Crystal  Space group  System  Theory  Remark  Result
h-boron nitride  #194  (B_N + B_N) complex, at the measured lattice, charge 0, atom: B with 2 N at 1.45 to 1.48 Å and 1 B at 1.76 Å, bonded to the defect's own B  HSE06 ΔSCF on r2SCAN geometries  such values missed their lab check, which had only other elements  B 1s binding energy shift with respect to the pristine bulk -0.18 eV
gallium nitride (GaN)  -  (Sc_Ga + B_Ga) complex, charge 0, atom: B with 4 N at 1.61 to 1.74 Å, part of the defect  r2SCAN ΔSCF  such values missed their lab check, which had only other elements  B 1s core-level shift with respect to B_Ga in the 0 charge state -0.07 eV; B 1s BE shift due to initial-state effects, relative to the B-on-Ga defect at q = 0 -0.08 eV; core-hole screening contribution to the B 1s binding-energy shift with respect to substitutional B_Ga with charge 0 0.01 eV